Computed values

* La2PtAl in R3m, (11-20) surface, 13.6 Å film: r2SCAN+rVV10 surface energy σ 1.27 J m-2
* GaPdMg in P-62m, (10-10) surface plane, 8.5 Å thick film: vdW-DF-cx (remark: doubtful: it includes the strain energy of another functional's geometry) surface energy σ 1.37 J m-2
* Ga2Te5 in I4/m, (1 0 1) surface plane, 20.6 Å thick film: hybrid DFT (HSE06) surface energy σ 0.25 J m-2
* Ni5Nb3Sb5 in C2, (1 0 0) surface plane, 13.8 Å thick film: SevenNet-l3i5 (machine-learned potential) surface energy σ 1.14 J m-2
* ScNbGe in P4/nmm, (001) surface, 7.4 Å film: PET-OMAD-S (machine-learned potential) surface energy σ 0.99 J m-2
* PtSeTe in P21/m, (0 1 0) surface plane, 5.9 Å thick film: DFT (PBEsol) surface energy σ 0.87 J m-2
* Al2BaS4 in P4/nbm, (1 0 0) surface plane, 7.7 Å thick film: rev-vdW-DF2 (remark: doubtful: it includes the strain energy of another functional's geometry) surface energy σ 0.37 J m-2
* Tl2Li3Br5 in C2/m, (0 1 0) surface plane, 8.3 Å thick film: HISS (remark: doubtful: it includes the strain energy of another functional's geometry) surface energy σ 0.16 J m-2